DFT results

compound & symmetry & system & method & remark & result \\
\hline
tetragonal SnYb$_2$Ge$_2$ & #127 & Al$_{\mathrm{Ge}}$ defect, 1 in 12 & DFT (PBEsol) & - & substitution energy 0.66 eV \\
SrAg5 & F-43m & neutral Ag vacancy (6-fold site), 24-atom cell, Ag-rich & DFT (PBEsol) & - & defect formation energy 0.66 eV \\
(110) monoclinic CuPt$_5$ surface & #12 & 8.0 Å film & DFT (r2SCAN) & - & density of states within about 0.2 eV of the Fermi level 1.314 states/eV per atom \\
(001) tetragonal ordered Rb$_{0.5}$Li$_{0.5}$Br surface & #129 & 9.6 Å film & WC & - & electron affinity 1.77 eV \\
(11-20) trigonal SnTi$_2$O$_6$ surface & #162 & 10.0 Å film & hybrid DFT (HSE06) & - & electron affinity 4.63 eV \\
rhombohedral ordered In$_{0.2}$Ga$_{0.8}$As$_{0.4}$Sb$_{0.6}$ & #160 & - & DFT (PBEsol) & doubtful: it relaxed to a cell whose proportions differ from the given one's by over 8% & density of states within about 0.4 eV of the Fermi level 0.043 states/eV per atom \\
(110) tetragonal AlAg$_2$Pd$_2$ surface & #139 & 4.1 Å film & DFT (PBEsol) & - & work function 4.65 eV \\
(001) orthorhombic InCo$_2$Y surface & #51 & 7.1 Å film & hybrid DFT (HSE06) & - & net moment 0.83 μB per atom \\
(101) tetragonal Cu$_5$Ag$_2$ surface & #139 & 8.2 Å film & DFT-LDA & doubtful: it includes the strain energy of another functional's geometry & surface energy 1.74 J/m² \\
rhombohedral LaK$_3$Br$_6$ & #148 & Sr$_{\mathrm{K}}$ defect (site 1 of 2), 1 in 12 & DFT (r2SCAN) & doubtful: the moment doesn't fit the electron count, so bands are partly filled on this k-mesh & net spin moment of the cell 0.547 μB; largest spin moment on one atom 0.210 μB \\
(110) cubic BiRb$_3$ surface & #225 & 12.6 Å film & r2SCAN+SOC & doubtful: it includes the strain energy of another functional's geometry & surface energy 0.20 J/m² \\
Cs2KInBr4 & P2/m & neutral Cs-on-K antisite, 32-atom cell & DFT (PBEsol) & - & mean outward shift of the defect site's first shell of neighbours 0.166 Å; largest shift of a host atom 0.181 Å \\
monoclinic AlB$_3$N$_2$P$_2$ & #8 & - & GW (G0W0 from PBEsol) & - & calculated smallest direct gap 2.876 eV; median energy of the optical transitions 7.055 eV \\
cubic InScMgCa & #216 & Hf$_{\mathrm{Sc}}$ defect, 1 in 8 & HISS & - & density of states within about 0.4 eV of the Fermi level 0.478 states/eV per atom \\
BaZnTiSe4 & P4/nbm & - & PET-OMat-S (machine-learned potential) & - & elastic constant C44 12.36 GPa; Poisson's ratio (Hill average) 0.268; longitudinal speed of sound in a polycrystal 3.088 km/s; transverse speed of sound in a polycrystal 1.740 km/s; elastic Debye temperature 184.5 K \\
tetragonal Ga$_2$Ag$_4$LaCa$_5$ & #123 & middle pair & TM & doubtful: it includes the strain energy of another functional's geometry & interaction energy of the pair (negative for attraction) -0.056 eV \\